First-principles data

Crystal; Space group; Functional; ΔH_mix relative to YAlN2 (P3m1) and YInN2 (P3m1) [meV per atom]; m_h* (harmonic average over directions) [m_e]
InAl2Y3N6; P3m1; PBEsol; 14.49; 0.504